DFT results

compound & symmetry & case & functional & E_vac − E_VBM [eV] \\
\hline
rock-salt MgS & Fm-3m & (110) surface, 11.0 Å film & PBE+D3(BJ) & 5.31 \\